CrAs2O7 [P21], element: Li | the filling of voids (a learned potential's choice of filling) | number of Li atoms inserted per formula unit: 1
MgV2O4 [I41/a], element: Li | the filling of voids (a learned potential's choice of filling) | number of Li atoms inserted per formula unit: 1